We ran vdW-DF-cx on the point defect Rh$_\text{Nb}$ in monoclinic AlNbO$_{4}$ (C2/m, No. 12) (sublattice concentration 1/6) and found that its net spin moment of the cell is 2 μB and its largest spin moment on one atom is 0.904 μB.